Calculated properties

| Crystal | System | Functional | Remark | Mean lateral stress (at the highest normal stress, tension positive) [GPa] | Shear stress on the boundary plane (at the highest normal stress) [GPa] |
|---|---|---|---|---|---|
| interstitial O at the Σ5 (210)[001] symmetric tilt grain boundary in fcc Cu | one O atom per 0.14 nm² of GB area, tension normal to the GB at 0 K, lateral lattice parameters fixed, 30-site bicrystal, minimum width 3.6 Å, GB spacing 12 Å | r²SCAN | a rearranged structure's, as it gave way in part first, so it may depend much on the loading steps | 7.4 | 0.0 |